DFT results

formula & space group & case & functional & result \\
\hline
BaMgPd2Zn2 & P-3m1 & under biaxial strain of -0.5% in the (11-20) plane & HSE06 & density of states within about 0.2 eV of the Fermi level 0.332 states/eV per atom; energy relative to the unstrained cell 0.193 meV/atom; mean in-plane stress, positive in tension -0.367 GPa \\
Ir2CuZn & P4mm & +0.75% strain applied along the [100] axis & vdW-DF2 & density of states within about 0.2 eV of the Fermi level 0.925 states/eV per atom; mean Fermi velocity 3.065 10⁵ m/s; energy relative to the unstrained cell 0.535 meV/atom; uniaxial stress, positive in tension 1.233 GPa \\
Pd2B & Pnnm & +2% strain along [001], no Poisson relaxation & PBEsol+SOC & density of states within about 0.2 eV of the Fermi level 0.289 states/eV per atom \\
Rh3Sn & I4/mmm & - & PBEsol & density of states within about 0.2 eV of the Fermi level 1.288 states/eV per atom; mean Fermi velocity 2.080 10⁵ m/s; Drude plasma energy (mean over directions) 4.047 eV; Drude plasma energy (in the basal plane) 4.287 eV; Drude plasma energy (along c) 3.516 eV; resistivity times mean free path, ρλ (mean over directions) 8.649 10⁻¹⁶ Ω m² \\
Al3B2NAs4 & R3m & - & SOGGA & density of states within about 0.2 eV of the Fermi level 0.167 states/eV per atom \\
211 MAX phase V2AlC & - & - & vdW-DF-cx & density of states within about 0.2 eV of the Fermi level 0.563 states/eV per atom \\
CaFeO2 & P4/mmm & same cell size and shape as CaCuO2 & r2SCAN & density of states within about 0.2 eV of the Fermi level 0.308 states/eV per atom; mean Fermi velocity 3.862 10⁵ m/s; spin polarisation near the Fermi level -65.92 %; largest spin moment on one atom 3.184 μB \\
La6MnZnN2 & I4/mmm & - & TM & density of states within about 0.2 eV of the Fermi level 0.926 states/eV per atom; spin polarisation near the Fermi level -6.01 %; largest spin moment on one atom 3.729 μB \\